DFT results

Calculations on a capacitor at V = 0 (film: wurtzite Al0.67Sc0.33N (0001), both electrodes: TiN (111) with Ti termination) (8 cation planes thick, ordered alloy with zigzag chains of the rarer cation, rock-salt TiN strained to fit the film, single domain, with Si in place of all the outermost cations at its top interface, polarized away from the top interface, at the interface that the polarization points away from) with r²SCAN+rVV10 (remark: not checked against measurements; the electrode is strained by up to 5.6%; an interface reacted) yield an areal density of contacts from the film's N to the electrode's Ti of 32.6 per nm², a shortest length of contacts from the film's N to the electrode's Ti of 1.99 Å, a mean length of contacts from the film's N to the electrode's Ti of 2.12 Å, an areal density of contacts from the film's Si to the electrode's Ti of 21.7 per nm², a shortest length of contacts from the film's Si to the electrode's Ti of 2.61 Å and a mean length of contacts from the film's Si to the electrode's Ti of 2.86 Å.